{"formula": "VW2N3", "sg": "#155", "case": "neutral vanadium monovacancy, relative to the pure elements, supercell of 24 atoms", "xc": "RPBE", "remark": "doubtful: it includes the strain energy of another functional's geometry", "formation energy [eV]": -0.4}
{"formula": "Cs2CuF6", "sg": "#225", "case": "neutral N at an interstitial site, relative to the pure elements, supercell of 36 atoms", "xc": "PET-OMat-S (machine-learned potential)", "formation energy [eV]": 0.5}
{"formula": "InSb3S6", "sg": "#8", "case": "neutral S antisite on the Sb site (site 2 of 3), relative to the pure elements, supercell of 30 atoms", "xc": "r2SCAN+D4", "remark": "doubtful: it includes the strain energy of another functional's geometry", "formation energy [eV]": 1.5}
{"formula": "ordered In0.25Ga0.75N", "sg": "#156", "case": "neutral Ga monovacancy (site 2 of 3), relative to the pure elements, supercell of 32 atoms", "xc": "DFT (PBEsol)", "formation energy [eV]": 7.4}
{"formula": "β-indium(II) selenide", "sg": "#194", "case": "neutral Se monovacancy, biaxially strained by -4.5% in the (0001) plane, supercell of 32 atoms, indium-rich", "xc": "PBE+D3(BJ)", "formation energy [eV]": 1.0}
{"formula": "nickel cobalt sulphide", "sg": "#141", "case": "neutral S antisite on the Ni site, relative to the pure elements, supercell of 28 atoms", "xc": "DFT-LDA", "remark": "doubtful: it includes the strain energy of another functional's geometry", "formation energy [eV]": 2.6}
{"formula": "ordered Hf0.25Zr0.5Ti0.25N", "sg": "#160", "case": "neutral Zr antisite on the Ti site, relative to the pure elements, supercell of 32 atoms", "xc": "DFT (r2SCAN)", "formation energy [eV]": 0.0}
{"formula": "ordered W0.5Mo0.5SSe", "sg": "#6", "case": "neutral S antisite on the Se site (site 4 of 4), relative to the pure elements, supercell of 24 atoms", "xc": "rVV10", "formation energy [eV]": -0.6}
{"formula": "Ga2CS", "sg": "#160", "case": "neutral Ga monovacancy (4-fold site), relative to the pure elements, supercell of 28 atoms", "xc": "MACE-MPA-0+D3(BJ) (machine-learned potential)", "formation energy [eV]": 1.5}
{"formula": "gamma-gallium monoselenide", "case": "neutral Se monovacancy (site 2 of 2), 52-atom simulation cell, Se-rich chemical potentials", "xc": "r2SCAN+D4", "remark": "doubtful: it includes the strain energy of another functional's geometry", "formation energy [eV]": 3.2}
{"formula": "EuY2Se4", "sg": "#122", "case": "neutral Se monovacancy, relative to the pure elements, supercell of 28 atoms", "xc": "DFT (PBE)", "formation energy [eV]": 3.6}
{"formula": "IrPd2NiGe2", "sg": "P21/m", "case": "neutral Ir-on-Pd antisite (7-fold site), 24-atom cell, from the pure elements", "xc": "MACE-MPA-0 (machine-learned potential)", "formation energy [eV]": 1.1}